DFT results

MgCN<sub>2</sub> (magnesium cyanamide) [No. 194], interstitial copper, in the growth that favours it most; r2SCAN with HSE06 band edges (remark: further charges may be stable); formation energy with Fermi level at valence band top (charge +2) 1.51 eV; formation energy with Fermi level at valence band top (charge +1) 1.43 eV; formation energy with Fermi level at valence band top (charge 0) 4.99 eV; formation energy with Fermi level at valence band top (charge -1) 8.40 eV
Sc<sub>2</sub>Se<sub>3</sub> (scandium(III) selenide) [No. 12], selenium vacancy defect, site 4i at 0.26 0 0.75; HSE06 hybrid DFT (remark: further charges may be stable); transition level above valence band (+2/+1) 1.35 eV; transition level below conduction band (+2/+1) 0.05 eV; transition level above valence band (+1/0) 1.39 eV; transition level below conduction band (+1/0) 0.01 eV
tetragonal strontium titanium oxide, zirconium hopping between interstitial positions, q=+4; HSE06 hybrid DFT; migration barrier (in all three dimensions) 2.93 eV
Tl<sub>2</sub>Zn(SO<sub>4</sub>)<sub>2</sub>·6H<sub>2</sub>O(001) surface [No. 14], terminated by H (out of OH<sub>2</sub>) over a half layer of H, OH (out of OH<sub>2</sub>), 2 O, H, Tl, O, SH, O, O, H, ZnO<sub>2</sub>, H, O, O, SH, O, Tl, H, 2 O, OH<sub>2</sub>, 2 H, OH<sub>2</sub> and 2 O, from the bulk band edges; r2SCAN meta-GGA; ionization potential 6.8 eV
Ba<sub>2</sub>RhN<sub>2</sub> (barium rhodium nitride) [No. 139], (110) surface plane, terminated by Ba<sub>2</sub>RhN<sub>2</sub> over Ba<sub>2</sub>RhN<sub>2</sub>; r2SCAN meta-GGA; outer atoms move out from slab middle (Ba) -0.11 Å; outer atoms move out from slab middle (N) -0.20 Å; outer atoms move out from slab middle (Rh) 0.12 Å
SrCa5O6 [C2/m], (10-1) surface, ending in SrCa5O6 over SrCa5O6, from the bulk band edges; HSE06 hybrid DFT; ionization potential 4.9 eV
4H-silicon carbide, complex of carbon-site chlorine and a carbon vacancy defect; r2SCAN meta-GGA (remark: Cl_C–v_C(0) has rearranged away from the named sites; Cl_C–v_C(-1) has rearranged away from the named sites); transition level above valence band (0/-1) 2.40 eV
alpha-gallium(III) nitride, complex of gallium-site boron and a gallium self-interstitial; r2SCAN meta-GGA; metastable transition level above valence band (+2/+1) 0.54 eV
Mg<sub>2</sub>Mo<sub>3</sub>O<sub>8</sub> (magnesium molybdenum oxide) [No. 186], magnesium-site chromium, site 2b at 1/3 2/3 0; HSE06 hybrid DFT (remark: further charges may be stable); transition level above valence band (+3/+1) 0.44 eV; transition level below conduction band (+3/+1) 1.46 eV; transition level above valence band (+1/0) 1.46 eV; transition level below conduction band (+1/0) 0.45 eV
cubic indium sesquioxide, complex of indium-site hafnium and an oxygen self-interstitial; HSE06 hybrid DFT; transition level above valence band (+2/+1) 0.30 eV; transition level below conduction band (+2/+1) 2.31 eV; transition level above valence band (+1/-1) 2.07 eV; transition level below conduction band (+1/-1) 0.53 eV
tetragonal double perovskite Sr<sub>2</sub>GaSbO<sub>6</sub>, strontium-site lithium; r2SCAN with HSE06 band edges (remark: further charges may be stable); emission width at 300 K (electron capture at charge 0) 0.62 eV
Mo2GaC MAX phase [P63/mmc]; r2SCAN meta-GGA; energy of formation -0.1 eV per atom
HfTiO<sub>4</sub> (hafnium titanate) [No. 88], (101) surface plane, terminated by O over Hf, from the bulk band edges; r2SCAN meta-GGA; ionization potential 6.4 eV
HfO<sub>0.256</sub>S<sub>1.744</sub> [No. 164], substitutionally disordered alloy; r2SCAN+rVV10; mixing energy 13.7 meV/atom; interaction parameter 0.184 eV per shared site; density 6.06 g/cm³; volume above Vegard's law 3.1 %
LiCaGaN2 [P21/c], (010) surface, ending in CaGaN over LiN; r2SCAN meta-GGA; empty surface states below conduction bottom 0.63 eV; tensile surface stress averaged over directions 0.4 N/m
BaLa<sub>2</sub>ZnO<sub>5</sub> (barium lanthanum zinc oxide) [No. 140], (101) surface plane, terminated by a half layer of O over La; r2SCAN meta-GGA; empty surface states below conduction bottom 0.28 eV; tensile surface stress averaged over directions 0.2 N/m
sillenite-type Bi<sub>12</sub>TiO<sub>20</sub>, oxygen-site fluorine, site 8c at 0.19 0.19 0.19, in the growth that favours it most; r2SCAN with HSE06 band edges; formation energy with Fermi level in mid gap -0.13 eV
SrCa<sub>2</sub>Te<sub>3</sub> (strontium calcium telluride) [No. 71], strontium vacancy defect; r2SCAN+rVV10 with HSE06 band edges; unpaired electrons (charge -1) 1; unpaired electrons (charge -2) 0.00
Ca<sub>2</sub>MnHfO<sub>6</sub> (calcium manganese hafnium oxide) [No. 14], (010) surface plane, terminated by O over O and Ca, from the bulk band edges; r2SCAN+U; electron affinity 4.3 eV
ErBi<sub>2</sub>O<sub>4</sub>Cl [No. 123], antisite oxygen on the chlorine sublattice, in the growth that favours it most; r2SCAN with HSE06 band edges; formation energy with Fermi level at valence band top (charge +1) 0.75 eV; formation energy with Fermi level at valence band top (charge 0) 1.62 eV; formation energy with Fermi level at valence band top (charge -1) 2.57 eV
V<sub>12</sub>CrSi<sub>3</sub> (vanadium chromium silicide) [No. 47], (100) surface plane, terminated by V<sub>4</sub>Si<sub>2</sub> over 2 V; r2SCAN meta-GGA; work function 4.2 eV
Co7NiSi16 [Fm-3m], dilute Ga solute; r2SCAN meta-GGA (remark: it replaces Si; with a chemical potential of -0.25 eV for the replaced atom); heat of solution from its element 0.40 eV
BeAl<sub>2</sub>SiN<sub>4</sub> [No. 121], nitrogen-site oxygen; r2SCAN with HSE06 band edges; transition level above valence band (+1/0) 4.62 eV; transition level below conduction band (+1/0) 0.07 eV
Ge(SeO<sub>3</sub>)<sub>2</sub> [No. 205], small electron polaron; r2SCAN meta-GGA; trapping energy 0.10 eV; level below conduction band 2.32 eV; distortion energy 2.22 eV